* hexagonal HTeY in P-6m2, uniaxial strain ∥ [0001]: -2.4%: HSE calculated smallest direct gap 2.152 eV
* monoclinic Be2SeTe3Zn2 in Cm: GGA-PBEsol electron effective mass 0.19 m_e